Calculations on NbO6Sr2Ti (space group P4/mmm, #123) with r2SCAN meta-GGA yield a density of states N(E) averaged over approximately E_F ± 0.2 eV of 0.197 states/eV per atom. Calculations on GeHfO8SiZr (space group I-4m2, #119) with mBJ yield a calculated direct gap E_g,dir of 6.112 eV.